First-principles data

w-AlN:In with In at 16.7% of cation sites, (0001) film, -3% biaxial strain, one Al40In8N48 SQS, single-domain by GGA-PBEsol (remark: the same calculation in r2SCAN+rVV10 missed its lab check) => effective d33 of a film clamped by its substrate, along the film normal 2.26 pm/V
HfO2 on Si(001), Si atom (bonded to 1 O at 1.67 Å, 2 Si at 2.39 to 2.45 Å and 1 Hf at 2.93 Å; 1.4 Å from the defect's centre; 0.2 Å into the Si from the interface) at an O vacancy (charge 0; 0.9 Å into the amorphous HfO2 from the interface) in a stack by r²SCAN ΔSCF on HSE06 geometries (remark: atoms' shifts narrowly missed their lab check; one small model of the interface; the frozen core made Si's shifts 12% too large in test molecules) => ΔBE (Si 2p, same atom, with defect minus without) -1.16 eV
4H-CSi, interstitial H complexed with interstitial O (H_i–O_i), 4H polytype, charge 0, spin 1/2, about C1 symmetry, nucleus: H with 1 C at 1.09 Å, part of the defect, 2.24 Å from the atom with the most spin by HSE (remark: this charge is never the stable one) => isotropic ¹H HFCC a_iso -1.04 MHz, electron–nuclear dipolar coupling A_dip of ¹H (A∥ = A_iso + 2A_dip) 1.59 MHz, Voronoi spin population of the atom 0.012 electrons
an isolated pair of neutral He and Tl atoms, lowest electronic state found, positive if the Tl end is positive by scalar-relativistic r²SCAN => dipole moment function μ(R) at R = 0.35 Å 0.00 D, dipole moment function μ(R) at R = 0.4 Å 0.02 D, dipole moment function μ(R) at R = 0.45 Å 0.02 D, dipole moment function μ(R) at R = 0.5 Å -0.03 D, dipole moment function μ(R) at R = 0.6 Å -0.25 D, dipole moment function μ(R) at R = 0.7 Å -1.80 D
the reaction CO2* → CO* + O* on Mo(110) precovered with 5.3 C per nm², 1.12 nm² cell by r²SCAN+rVV10//rev-vdW-DF2 (remark: the same calculation in rev-vdW-DF2 missed its lab check on clean surfaces' barriers; the layer has a lower arrangement that the search missed; the surface itself rearranges; any barrier to entering the layer is left out) => energy of the activated complex relative to the reactant in the gas phase -1.75 eV
wurtzite AlN [P63mc, no. 186], interstitial Ta (Ta_i), defects of charge +5 at 1×10²⁰ cm⁻³, 300 K, single-mode relaxation time approximation, no scattering by free electrons or holes by r²SCAN + T-matrix and Boltzmann transport (remark: this method missed its lab check on dopants that give free carriers; the defect's scattering is probably a little low) => cut-off frequency below which phonon modes account for 50% of the lattice heat conduction 4.2 THz, phonon mean free path ℓ at which the normalised accumulated κ is 50% 92 nm
the gas-phase dissociative electron attachment e⁻ + MoCl(OH) → Mo(OH) + Cl⁻ by CCSD(T)//ωB97X-D3(BJ) (remark: not checked against measurements) => thermochemical threshold at 0 K 0.71 eV
elementary step AlHCl* + * → AlH* + Cl* on Al3Ta(110) with Al termination by optB88-vdW//rev-vdW-DF2 (remark: the same calculation in rev-vdW-DF2 missed its lab check; no saddle was found on the path; the top lies below the separated reactants or products) => peak energy of the proposed reaction pathway with respect to the adsorbed reactant 0.42 eV
Si–N bond cleavage in the silicon nitride cluster model Si(NH2)2(OH)-NHSiH3 by F⁻ with NH4⁺ in aqueous solution, 1 M pre-complexed etchant, +3 explicit H2O, associative route by ωB97M-V/C-PCM//B3LYP-D4 (remark: this method missed its lab check; probably overstates the barrier, as another protonated group would leave first; ωB97M-V's Si-N barriers are far below those from measured etch rates) => overall free-energy barrier ΔG‡ (25 °C, largest climb from the reactants or any earlier minimum) 61.2 kJ mol⁻¹, base-10 logarithm of the per-bond Eyring rate in s⁻¹ at 25 °C and a pre-associated etchant concentration of 1 mol L⁻¹ 2.1
the gas-phase dissociative ionization e⁻ + GaMe(NMe3) → Ga(NMe3)⁺ + CH3 + 2 e⁻ by ωB97M-V//ωB97X-D3(BJ) (remark: not checked against measurements) => thermochemical threshold at 0 K 7.34 eV
GaAs [F-43m], As on Ga's site at the As core of the 90° Shockley partial, Burgers vector 1/6⟨112⟩, line along ⟨110⟩, glide plane (111), core structure: glide set, with the double-period reconstruction, one defect per 16.0 Å of line by HSE06 on r²SCAN geometries (remark: not checked against measurements) => most stable charge state at the dislocation core with the Fermi level at mid-gap -2 e, ground-state charge of the defect in bulk material away from the dislocation, EF at the middle of the band gap 1 e, ε(+2/+1) − E_VBM in the bulk 0.50 eV, ε(+1/0) − E_VBM in the bulk 0.86 eV
bare cobalt(0001), reaction Mo(MeCp)(CO)2(NO) → O* + C8H7MoNO2* (Mo(MeCp)(CO)2(NO) = dicarbonyl(methylcyclopentadienyl)(nitrosyl)molybdenum), surface cell area 0.84 nm², p = 10 Pa by transition-state theory on optB88-vdW//r²SCAN+rVV10 (remark: r2SCAN+rVV10 missed its lab check on sticking probabilities; other bonds change too; with estimated vibrations) => base-10 logarithm of the per-site net rate in s⁻¹ at 150 °C, assuming no competing reactions 4.2, base-10 logarithm of the per-site net rate in s⁻¹ at 250 °C, assuming no competing reactions 4.2, base-10 logarithm of the per-site net rate in s⁻¹ at 350 °C, assuming no competing reactions 4.1, base-10 logarithm of the per-site net rate in s⁻¹ at 450 °C, assuming no competing reactions 4.1
shandite Ni3S2Sn2, geometry optimized at the r²SCAN level by LAK + Boltzmann transport with a constant mean free path (remark: the same calculation in r2SCAN missed its lab check) => ordinary Hall effect (OHE) coefficient in a weak a-axis magnetic field at 295 K (negative for electrons) -1.27 ×10⁻¹⁰ m³/C, weak-field ordinary Hall constant at 295 K for a c-axis field (positive if hole-like) -3.56 ×10⁻¹⁰ m³/C, directionally averaged low-field Hall coefficient R0 at T = 295 K -2.03 ×10⁻¹⁰ m³/C
bare W(110), reaction aniline → NHPh* + H* (dissociative adsorption), 1.13 nm² cell by transition-state theory on rev-vdW-DF2//r²SCAN+rVV10 (remark: r2SCAN+rVV10 missed its lab check on barriers) => log k (base 10, s⁻¹) referenced to the adsorbed state, T = 100 °C 3.5, log k (base 10, s⁻¹) referenced to the adsorbed state, T = 200 °C 5.6, log k (base 10, s⁻¹) referenced to the adsorbed state, T = 300 °C 7.0, log k (base 10, s⁻¹) referenced to the adsorbed state, T = 400 °C 7.9
low-density a-InGaZnO4 (ρ = 5.53 g/cm³), O atom (neighbours Ga at 1.87 Å (which has 4 O), Zn at 2.01 Å (4 O), In at 2.20 Å (5 O); 3.89 Å from the defect) at an O vacancy holding one H (charge -1; as H on metal; the missing O was bonded to 3 In and 1 Ga; nearest metals Ga at 2.0 Å, In at 2.2 Å, In at 2.3 Å, In at 2.7 Å and In at 3.0 Å) by r²SCAN (remark: not checked against measurements; a learned potential made the glass; metals trap two of the electrons, and in HSE06 such forms are almost never as stable as charge +1; without the cell's charged background, about 0.2 eV higher per unit of positive charge; with the core hole its sign may differ) => initial-state O 1s core-level binding energy shift relative to the O average in the defect-free film -0.12 eV, initial-state oxygen 1s core-electron binding energy minus that of the same atom without the defect 0.27 eV
gas-phase ion-pair formation e⁻ + Et2S2 → CH3CHSSCH2CH3⁺ + H⁻ + e⁻, parent molecule: diethyl disulfide by B2GP-PLYP-D3(BJ)//ωB97X-D3(BJ) (remark: not checked against measurements) => thermochemical threshold at 0 K 9.79 eV
w-ZnO:Ca with Ca at 25% of cation sites, (0001) film, -3% epitaxial strain, one Zn36Ca12O48 SQS supercell by r²SCAN (remark: not checked against measurements) => lattice constant a 3.277 Å, lattice constant c 5.439 Å
the reaction CH2CCC* → CH2C* + C2* on Ni/Si-terminated NiSi(111) precovered with 13.0 Si per nm², 1.16 nm² cell by rev-vdW-DF2 (remark: this method missed its lab check on clean surfaces' barriers; the clean surface was searched harder than the layer) => coverage-induced shift of the transition-state energy from its clean-surface value, both relative to the gas phase 0.61 eV
amorphous GaZnO_x (Ga/Zn = 2/1), O atom (bonded to 2 Ga and 2 Zn; 3.95 Å from the defect) at interstitial H (charge -1; as a hydroxyl; nearest metals Ga at 2.4 Å, Ga at 2.4 Å, Ga at 2.5 Å, Ga at 2.5 Å and Ga at 2.6 Å) by HSE06 on r²SCAN geometries (remark: such values missed their lab check; a learned potential made the glass; metals trap two of the electrons, and in HSE06 such forms are almost never as stable as charge +1) => oxygen-17 quadrupolar coupling C_Q 1.59 MHz
gaseous i-C3F7, name: heptafluoroisopropyl radical by ωB97X-D3(BJ) => lowest Hirshfeld spin population (Nα − Nβ) on one C atom 0.06, maximum Hirshfeld spin population ρs(C) 0.65
gas-phase reaction SiMe3(SiMe3) → SiMe3 + SiMe3 by PBE0-D3(BJ) => Si-Si distance to the leaving ligand in the reactant 2.349 Å, total bond order to the leaving ligand (Wiberg-Mayer analysis) 0.90, relaxed force constant of the breaking bond 164 N/m, De (frozen fragment geometries) 327 kJ mol⁻¹
a-HfO2 (6.7 OH/nm²), reaction O-H* + HfCp2Me2 → O-Hf(C5H5)2Me* + CH4 (HfCp2Me2 = bis(cyclopentadienyl)dimethylhafnium) at a full inhibitor layer of bis(dimethylamino)dimethylsilane (bound by SiMe2(NMe2)2 + H* → SiC4H12N* + C2H7N; 1.7 per nm²), less one molecule per cell,, surface cell area 1.19 nm², p = 10 Pa by transition-state theory on rev-vdW-DF2//r²SCAN+rVV10 (remark: not checked against measurements; one patch of a glass that a learned potential made; with estimated vibrations) => base-10 logarithm of the per-site net rate in s⁻¹ at 150 °C, assuming no competing reactions -4.3, base-10 logarithm of the per-site net rate in s⁻¹ at 250 °C, assuming no competing reactions -4.1, base-10 logarithm of the per-site net rate in s⁻¹ at 350 °C, assuming no competing reactions -3.9
gas-phase dissociative ionization e⁻ + SiEt3Cl → SiEt2Cl⁺ + C2H5 + 2 e⁻ by B2GP-PLYP-D3(BJ)//ωB97X-D3(BJ) (remark: not checked against measurements) => thermochemical threshold at 0 K 10.21 eV
Si vacancy near the interface of SiO2 on 4H-SiC(11-20), in 4H-SiC, d = 3.8 Å from interface 2, site CN = 4 (C) by HISS (remark: one site in one model; the defect moves or rebonds away from this site; the same calculation in HSE06 missed its lab check) => ε(+2/+1) − E_VBM, 4H-SiC 1.42 eV, ε(+1/0) − E_VBM, 4H-SiC 2.35 eV, ε(0/-1) − E_VBM, 4H-SiC 2.00 eV
entrance-channel complex for gas-phase formation of AlH(SiCl2CH3)(CH3) from AlH(CH3)2 and SiCl2 by insertion, 2S+1 = 1 by PW6B95-D3(BJ)//ωB97X-D3(BJ) (remark: not checked against measurements) => H_rel (298 K, separated reactants as zero) -133.6 kJ mol⁻¹
SnO2 (P42/mnm) with W on 6.25% of the Sn sites (1.7×10²¹ cm⁻³), periodic array of neutral dopants, at the undoped r2SCAN lattice, no spin-orbit coupling by r²SCAN (remark: not checked against measurements; dopant states pin the Fermi level, so the carrier count is an estimate) => calculated majority-spin in-gap impurity band centroid above the valence band edge 1.81 eV, calculated E_min − E_VBM for the majority-spin impurity band in the gap 1.67 eV, calculated energy above Ev of the top of the majority-spin impurity band in the band gap 1.88 eV, in-gap impurity band filling (majority spin) 100 %, projection of the spin-up (majority) in-gap impurity band onto the W atom 72 %, weight on the first coordination shell of W of the majority-spin impurity band (IB) within the bandgap 7 %
gas-phase dissociative electron attachment e⁻ + BMeEt → BMe + C2H5⁻ by r²SCAN-D4//ωB97X-D3(BJ) (remark: not checked against measurements) => thermochemical threshold at 0 K 3.68 eV
cubic In2O3 (space group Ia-3) in which Ti replaces 3.12% of the In atoms (9.5×10²⁰ cm⁻³), periodic supercell, dopant charge state q = 0, site next to 6 O, undoped r2SCAN cell parameters, site point group 2, SOC not included by HSE06 on r²SCAN geometries (remark: not checked against measurements; another form is close in energy, and other methods may prefer it) => Fermi level relative to the conduction band minimum in the rigid-band model of the undoped host with the same number of electrons 1.201 eV, Fermi-level DOS of the undoped crystal in the rigid-band approximation (RBA) at the same electron density n 1.5e+21 per eV per cm³
Si(100)-(2×1), with one H on each dimer atom, C atom (in C8H11O2Si; bonded to H and 2 C; one of 5 alike) of the adsorbed product of the step Si-H* + SiPh(OMe)3 → Si-SiPh(OMe)2* + MeOH, coverage 0.85 per nm² by r²SCAN ΔSCF on r²SCAN+rVV10 geometries (remark: its lab check passed, but had no case like this; the product may have lower forms; less sure, as electrons probably drifted into a level that the hole pulls down) => C 1s core ionization energy (relative to the vacuum level of the surface with no adsorbate, calibrated using one experimental peak) 289.26 eV
F-43m GaAs with [Se_As] = 1.4×10²¹ cm⁻³ (6.25% of As sites), neutral dopants in a periodic supercell, undoped r2SCAN lattice parameters, without SOC by HSE06 on r²SCAN geometries (remark: not checked against measurements) => electron–dopant scattering potential (rms matrix element × cell volume) for states 1.11 Å⁻¹ apart and 0.41 eV from the band edge 45 eV Å³
amorphous In-Ga-Zn oxide (In:Ga:Zn = 4:1:1), Ga atom (bonded to 5 O; 2.70 Å from the defect) at interstitial H (charge +1; as a hydroxyl; nearest metals In at 2.7 Å, Ga at 2.7 Å, In at 2.7 Å, In at 2.8 Å and In at 2.9 Å) by r²SCAN (remark: such values missed their lab check; a learned potential made the glass) => ⁷¹Ga QCC (C_Q) -15.6 MHz, η (EFG) 0.63
the reactant complex of the gas-phase oxidative addition Ru(cymene) + HI → RuH(cymene)I, triplet; cymene: p-cymene by ωB97X-D3(BJ) => net Hirshfeld charge on the first reactant moiety -0.11 e, Nα − Nβ on the first reactant fragment 1.88